{"formula": "ScVNb₂O₈", "sg": "C222", "case": "on the lattice of ScAlNb2O8", "xc": "HSE", "maximum local spin moment [μ_B]": 1.791}
{"formula": "RuPdZnPb", "sg": "P4mm", "case": "-1.6% biaxial strain in the (001) plane", "xc": "PET-MAD-S 1.6 (machine-learned potential)", "mean atomic volume [A^3/atom]": 16.1}
{"formula": "cristobalite-type boron arsenate", "case": "+1% uniaxial strain along [110]", "xc": "PET-OMAD-S+D3(BJ) (machine-learned potential)", "remark": "without LO-TO splitting", "highest optical phonon frequency at Γ [1/cm]": 921}
{"formula": "ScSi₂NbO₈", "sg": "I4̄m2", "case": "on the lattice of LuSi2NbO8", "xc": "GGA-PBEsol", "theoretical E_g [eV]": 2.53}